Relaxed structures from a DFT study of an As dangling bond (backed by two Ga and one In) near the interface of Al2O3 on In0.5Ga0.5As(110)

They can include metastable forms and reference structures, such as a clean host or a free molecule. Learned potentials proposed many of the starting structures, and made any amorphous part.

A reaction's end (Al60As54Ga30H4In24O90), relaxed in HSE06:
262
Lattice="11.849 0 0 0 12.4576 0 0.4713 -0.3127 30.4117" pbc="T T T"
As 1.657 4.137 0.151
As 1.633 8.236 0.193
As 7.363 8.262 0.186
As 1.64 12.448 0.311
As 7.815 4.138 0.432
Ga 3.104 6.198 0.492
Ga 9.074 1.904 0.649
Ga 8.901 6.453 0.662
Ga 8.952 10.021 0.729
Ga 2.736 10.305 0.827
As 7.751 12.276 0.826
Ga 2.769 2.106 0.876
H 8.574 12.289 2.102
In 0.234 4.134 2.36
In 0.284 8.222 2.442
In 6.126 4.169 2.502
In 6.07 8.216 2.473
In 0.179 12.366 2.494
As 10.5 2.036 2.626
As 4.473 2.121 2.629
As 4.452 6.17 2.583
As 10.45 6.202 2.557
As 10.465 10.246 2.64
As 4.421 10.262 2.609
In 5.855 12.402 2.698
Ga 9.015 2.022 4.646
As 1.7 4.121 4.577
As 7.672 4.109 4.618
Ga 9.048 6.189 4.634
As 1.748 8.222 4.621
As 7.643 8.245 4.588
As 1.736 12.401 4.622
Ga 3.074 2.057 4.698
Ga 3.136 6.158 4.66
Ga 3.081 10.31 4.693
Ga 9.008 10.317 4.657
As 7.613 12.404 4.666
In 0.136 -0.048 6.694
As 10.382 2.019 6.714
In 0.125 4.1 6.672
In 6.075 4.098 6.71
As 4.474 6.164 6.729
As 10.384 6.175 6.718
In 0.123 8.25 6.673
In 6.068 8.239 6.691
As 4.481 10.323 6.722
As 10.385 10.335 6.707
In 6.056 -0.042 6.773
As 4.459 2.034 6.755
As 1.718 -0.05 8.782
As 7.654 -0.044 8.837
Ga 3.075 2.037 8.823
Ga 9.027 2.026 8.801
As 1.699 4.104 8.776
As 7.657 4.095 8.8
Ga 3.075 6.178 8.77
Ga 9.024 6.175 8.802
As 1.708 8.256 8.759
As 7.661 8.251 8.774
Ga 3.086 10.327 8.765
Ga 9.02 10.336 8.776
As 4.465 6.17 10.811
In 6.058 8.239 10.848
As 4.486 10.327 10.794
As 10.369 10.336 10.841
In 6.04 -0.03 10.909
In 11.98 -0.048 10.869
As 4.44 2.03 10.904
As 10.379 2.028 10.883
In 6.051 4.093 10.876
In 11.984 4.093 10.886
As 10.39 6.172 10.884
In 11.977 8.262 10.854
As 1.752 -0.083 12.935
Ga 8.982 2.035 12.948
As 1.765 4.098 12.949
Ga 3.113 6.181 12.867
As 1.756 8.264 12.901
Ga 3.162 10.329 12.863
Ga 8.917 10.358 12.851
As 7.586 -0.008 13.013
Ga 3.112 2.006 13.016
As 7.605 4.114 12.989
Ga 8.999 6.176 12.95
As 7.613 8.233 12.953
In 11.852 -0.106 14.881
As 10.461 2.061 14.945
In 11.949 8.332 14.933
As 10.271 10.297 14.862
As 4.585 10.397 14.876
In 12.043 4.113 15.032
As 4.379 6.17 14.98
As 10.435 6.182 14.99
In 6.005 8.22 15.041
In 5.991 4.09 15.085
As 4.453 2 15.155
In 6.237 0.001 15.311
Ga 2.609 6.455 16.698
Ga 3.025 10.308 16.737
As 1.62 -0.09 16.923
As 7.891 3.881 16.948
Ga 8.932 10.284 16.936
Ga 2.8 2.034 17.026
Ga 9.013 6.058 17.002
As 1.377 8.489 17.141
Ga 9.527 1.844 17.232
As 7.57 8.093 17.172
As 1.48 4.255 17.326
As 7.818 0.008 17.441
H 3.978 10.416 18.003
H 7.117 3.993 18.243
O 3.581 6.63 18.337
O 10.328 9.973 18.302
O 10.759 2.786 18.438
O 9.953 5.53 18.848
O 3.391 1.448 18.904
O 10.458 0.447 19.078
O 4.977 4.055 19.148
Al 11.295 4.394 19.059
Al 10.983 11.321 19.225
Al 2.094 0.133 19.292
Al 3.79 5.277 19.412
Al 3.858 7.841 19.581
Al 7.035 8.437 19.624
O 5.159 9.019 19.587
Al 9.733 9.091 19.737
O 8.043 9.864 19.696
O 0.794 11.164 19.736
O 8.755 7.649 19.877
Al 11.147 1.794 19.954
Al 4.015 2.675 20.001
O 6.263 11.559 20.076
O 2.776 4.076 20.239
O 1.095 1.352 20.272
Al 8.994 6.016 20.254
Al 4.852 10.606 20.338
O 3.197 11.272 20.256
O 5.93 2.29 20.427
Al 6.231 4.007 20.409
O 0.725 5.709 20.434
O 2.296 8.362 20.353
O 7.342 5.372 20.541
O 4.52 6.494 20.525
Al 1.887 10.099 20.544
O 10.928 3.593 20.717
O 11.279 8.524 20.681
Al 6.31 0.666 20.771
O 10.064 10.715 20.779
Al 8.093 11.187 20.776
Al 0.79 7.391 20.914
O 8.038 0.512 21.125
O 6.69 7.938 21.397
Al 1.658 4.613 21.497
Al 5.93 6.314 21.611
O 10.664 1.196 21.703
O 3.537 2.135 21.682
Al 1.844 1.781 21.797
O 5.437 4.497 21.924
O 9.827 5.918 21.871
Al 11.178 9.932 21.984
O 5.231 0.404 22.085
O 4.971 10.178 22.111
Al 9.007 1.398 22.24
Al 10.216 4.184 22.236
O 1.186 9.949 22.159
O 7.748 10.474 22.405
O 1.129 3.197 22.522
O 8.742 3.131 22.612
Al 6.446 9.246 22.553
O 2.616 5.43 22.729
O 0.568 7.077 22.725
O 1.406 0.499 22.967
Al 4.811 1.962 23.002
Al 10.628 7.14 23.005
Al 11.46 0.413 23.065
O 5.187 6.584 23.178
O 10.42 8.867 23.194
Al 4.75 11.597 23.244
Al 4.313 5.021 23.343
O 11.036 11.231 23.3
O 8.937 0.426 23.719
O 11.127 4.374 23.722
Al 1.958 9.657 23.724
O 2.884 8.175 23.837
O 6.442 1.957 23.892
Al 1.958 6.613 23.923
O 4.27 3.408 24.05
Al 7.948 11.378 23.958
Al 7.592 3.288 24.114
O 3.196 10.892 24.139
O 4.082 0.726 24.165
O 6.127 8.722 24.184
O 6.249 11.68 24.194
Al 0.461 2.985 24.301
O 11.176 1.548 24.376
Al 4.519 7.64 24.407
Al 2.339 0.559 24.491
O 10.118 6.696 24.622
Al 10.713 10.032 24.603
O 6.928 4.741 24.659
O 3.589 6.02 24.914
O 0.691 9.68 24.918
O 2.056 2.232 24.963
O 8.863 10.271 24.96
Al 9.501 1.272 25.231
Al 5.996 0.66 25.273
Al 11.23 5.326 25.262
O 8.815 2.906 25.353
O 0.9 6.389 25.394
Al 3.687 2.782 25.581
O 12.087 3.833 25.858
Al 6.547 8.494 25.9
O 2.047 -0.202 26.044
O 7.712 0.46 25.958
Al 3.317 11.028 25.978
O 7.52 6.999 26.072
O 4.815 8.163 26.125
Al 9.269 7.019 26.153
O 5.009 1.795 26.34
Al 6.845 5.298 26.288
O 4.925 11.46 26.307
O 10.769 10.309 26.377
Al 3.775 5.606 26.644
O 2.987 3.982 26.74
O 10.192 5.637 26.758
O 2.517 9.707 26.824
Al 0.65 9.942 26.771
Al 8.979 10.089 26.783
O 10.079 1.405 26.88
O 7.132 9.806 26.918
O 5.366 5.427 27.071
Al 1.176 6.811 27.14
Al 8.976 3.038 27.155
Al 1.317 3.662 27.253
O 9.446 8.359 27.277
O 2.893 6.959 27.433
O 7.722 4.292 27.484
Al 3.732 8.561 27.512
O 12.147 8.269 27.582
Al 7.917 0.331 27.721
Al 5.754 10.723 27.684
Al 1.755 0.313 27.827
O 0.939 1.969 27.821
O 0.737 5.263 27.947
O 0.495 11.452 27.959
O 9.068 11.457 27.974
Al 4.958 1.197 28.082
O 3.392 0.539 28.244
Al 11.081 1.846 28.238
O 6.281 -0.136 28.293
O 8.037 1.977 28.273
O 10.398 3.496 28.309
Al 10.851 5.198 28.343
O 4.738 9.571 28.473
Al 10.66 8.244 28.613
Al 10.717 11.472 28.776
Al 6.948 3.304 28.855
O 5.43 2.553 29.026
O 10.508 6.595 29.342
O 10.693 0.698 29.495
O 10.578 9.803 29.48
H 4.649 5.894 29.753

A reaction's end (Al60As54Ga30H4In24O90), relaxed in HSE06:
262
Lattice="11.849 0 0 0 12.4576 0 0.4713 -0.3127 30.4117" pbc="T T T"
As 1.679 4.23 0.175
As 1.654 8.378 0.189
As 7.395 8.484 0.193
As 1.655 0.134 0.317
As 7.654 0.113 0.397
As 7.652 4.346 0.504
Ga 3.096 6.326 0.502
Ga 8.874 6.623 0.685
Ga 8.908 10.366 0.705
Ga 2.761 10.446 0.843
Ga 2.821 2.219 0.911
Ga 8.647 2.2 1.229
In 0.242 4.293 2.372
In 0.256 8.383 2.41
In 0.162 0.057 2.485
In 6.083 0.076 2.535
In 6.076 8.372 2.459
In 6.005 4.336 2.597
As 10.439 6.343 2.56
As 4.408 6.363 2.613
As 10.452 10.418 2.608
As 4.49 10.463 2.589
As 4.526 2.179 2.656
As 10.501 2.209 2.752
As 1.729 0.08 4.615
As 7.666 0.069 4.639
As 1.725 4.242 4.58
As 7.666 4.237 4.64
Ga 9.045 6.316 4.646
As 1.737 8.387 4.594
As 7.652 8.376 4.58
Ga 9.039 10.442 4.648
Ga 3.097 2.163 4.699
Ga 3.107 6.316 4.683
Ga 3.108 10.465 4.661
Ga 9.028 2.154 4.761
In 0.145 0.053 6.698
In 6.067 0.062 6.723
In 0.148 4.214 6.675
In 6.069 4.218 6.728
As 4.472 6.287 6.737
As 10.401 6.286 6.719
In 0.138 8.37 6.668
In 6.077 8.354 6.681
As 4.484 10.436 6.709
As 10.392 10.441 6.715
As 4.471 2.14 6.761
As 10.409 2.134 6.789
As 1.728 0.039 8.786
As 7.65 0.047 8.814
Ga 3.087 2.124 8.828
Ga 9.024 2.117 8.839
As 1.716 4.196 8.783
As 7.66 4.192 8.812
Ga 3.083 6.274 8.78
Ga 9.035 6.268 8.802
As 7.667 8.342 8.771
As 1.715 8.35 8.76
Ga 3.096 10.42 8.759
Ga 9.021 10.43 8.777
As 4.47 6.244 10.821
In 6.067 8.309 10.845
As 4.494 10.397 10.79
As 10.37 10.409 10.845
In 6.049 0.039 10.896
In 11.985 0.021 10.868
As 4.451 2.1 10.91
As 10.385 2.099 10.904
In 6.056 4.169 10.886
In 11.991 4.164 10.884
As 10.398 6.245 10.886
In 11.982 8.338 10.854
As 1.755 -0.032 12.935
As 1.771 4.147 12.949
Ga 3.112 6.235 12.87
As 1.759 8.32 12.905
Ga 3.168 10.382 12.857
Ga 8.922 10.409 12.856
As 7.59 0.043 13.009
Ga 3.118 2.054 13.017
Ga 8.984 2.086 12.956
As 7.612 4.168 12.998
Ga 9.01 6.229 12.954
As 7.62 8.282 12.951
In 11.85 -0.079 14.878
As 10.462 2.09 14.946
As 10.27 10.325 14.875
As 4.599 10.43 14.865
In 12.046 4.14 15.028
As 4.376 6.201 14.983
As 10.453 6.22 14.996
In 6.006 8.247 15.034
In 11.967 8.376 14.951
In 5.984 4.12 15.082
As 4.454 2.025 15.159
In 6.247 0.031 15.31
Ga 2.605 6.459 16.701
Ga 3.062 10.337 16.74
As 1.615 -0.093 16.919
As 7.885 3.896 16.943
Ga 2.796 2.025 17.027
Ga 9.019 6.065 16.993
Ga 8.93 10.285 16.951
Ga 9.513 1.86 17.217
As 7.568 8.095 17.166
As 1.413 8.517 17.155
As 1.477 4.25 17.327
As 7.819 0.02 17.451
H 4.032 10.489 17.993
H 7.121 4.021 18.242
O 3.57 6.597 18.343
O 10.319 9.939 18.32
O 10.757 2.75 18.439
O 3.386 1.41 18.9
O 9.955 5.499 18.853
O 10.443 0.404 19.104
O 4.968 4.014 19.142
Al 11.293 4.36 19.059
Al 10.973 11.283 19.249
Al 2.087 0.095 19.288
Al 3.775 5.232 19.405
Al 3.841 7.797 19.596
Al 7.023 8.398 19.619
O 5.14 8.977 19.587
Al 9.723 9.046 19.747
O 8.038 9.82 19.707
O 0.79 11.124 19.737
O 8.739 7.604 19.874
Al 11.14 1.756 19.957
Al 4.01 2.631 19.998
O 6.264 11.509 20.073
O 2.767 4.028 20.236
O 1.088 1.313 20.268
Al 8.989 5.973 20.257
Al 4.844 10.568 20.333
O 3.186 11.228 20.267
O 5.93 2.247 20.412
Al 6.226 3.963 20.397
O 0.716 5.665 20.44
O 2.281 8.318 20.374
O 7.336 5.328 20.541
O 4.505 6.445 20.528
Al 1.873 10.06 20.555
O 10.924 3.551 20.718
O 11.251 8.466 20.712
Al 6.314 0.623 20.752
O 10.058 10.668 20.805
Al 8.089 11.14 20.788
Al 0.777 7.344 20.928
O 8.035 0.461 21.134
O 6.676 7.89 21.392
Al 1.647 4.559 21.493
Al 5.921 6.263 21.604
O 10.657 1.155 21.714
O 3.535 2.081 21.675
Al 1.839 1.732 21.793
O 5.431 4.445 21.915
O 9.819 5.873 21.877
Al 11.154 9.878 22.017
O 5.246 0.36 22.075
O 4.976 10.139 22.11
Al 9 1.355 22.247
Al 10.212 4.137 22.237
O 1.159 9.899 22.169
O 7.755 10.404 22.414
O 1.124 3.145 22.519
O 8.737 3.089 22.615
Al 6.434 9.191 22.552
O 2.608 5.378 22.721
O 0.557 7.027 22.738
O 1.393 0.448 22.958
Al 4.816 1.911 22.99
Al 10.619 7.092 23.017
Al 11.448 0.369 23.075
O 5.176 6.528 23.172
O 10.417 8.82 23.246
Al 4.763 11.56 23.243
Al 4.304 4.963 23.329
O 11.03 11.186 23.337
O 8.923 0.378 23.724
O 11.126 4.309 23.724
Al 1.937 9.596 23.726
O 2.862 8.115 23.848
O 6.448 1.915 23.889
Al 1.946 6.544 23.923
Al 7.962 11.32 23.947
O 4.265 3.352 24.035
O 4.081 0.673 24.141
Al 7.592 3.248 24.114
O 3.176 10.837 24.103
O 6.11 8.667 24.184
O 6.274 11.651 24.189
Al 0.451 2.918 24.301
O 11.158 1.493 24.388
Al 4.499 7.571 24.401
Al 2.344 0.503 24.469
O 10.108 6.61 24.623
O 6.91 4.689 24.665
Al 10.72 10.008 24.656
O 2.052 2.175 24.948
O 3.578 5.95 24.907
O 0.66 9.617 24.938
O 8.903 10.248 24.985
Al 6.034 0.631 25.276
Al 9.452 1.218 25.251
Al 11.222 5.248 25.267
O 8.811 2.876 25.362
O 0.892 6.309 25.395
Al 3.682 2.721 25.563
O 12.076 3.757 25.867
Al 6.522 8.398 25.893
Al 3.319 10.954 25.935
O 2.081 -0.251 26.023
O 7.724 0.458 26
O 7.51 6.923 26.072
Al 9.257 6.924 26.146
O 4.813 8.035 26.127
O 4.925 11.356 26.246
O 5.008 1.749 26.32
Al 6.834 5.229 26.298
O 10.795 10.319 26.513
Al 3.776 5.537 26.637
O 2.983 3.916 26.728
O 2.56 9.584 26.74
O 10.186 5.551 26.768
Al 0.735 9.813 26.771
Al 8.893 9.998 26.779
O 10.089 1.369 26.877
O 7.093 9.716 26.895
O 5.357 5.335 27.088
Al 1.175 6.72 27.139
Al 8.973 2.999 27.167
Al 1.321 3.598 27.25
O 9.452 8.295 27.22
O 2.887 6.873 27.442
O 7.738 4.27 27.507
Al 3.744 8.468 27.511
O 12.146 8.179 27.565
Al 5.72 10.669 27.653
Al 1.806 0.239 27.821
Al 7.883 0.287 27.812
O 0.961 1.899 27.821
O 0.681 11.287 27.916
O 9.017 11.385 27.89
O 0.725 5.188 27.953
Al 4.964 1.177 28.069
O 6.217 -0.176 28.22
O 3.427 0.476 28.227
Al 11.104 1.796 28.202
O 8.04 1.964 28.291
Al 10.782 11.207 28.343
O 10.403 3.421 28.36
Al 10.842 5.133 28.367
O 4.726 9.511 28.453
Al 10.64 8.185 28.598
Al 6.947 3.285 28.88
O 5.428 2.529 29.021
O 10.877 0.383 29.262
O 10.482 6.549 29.335
O 10.568 9.762 29.384
H 4.657 6.009 29.776
H 10.182 0.392 29.957
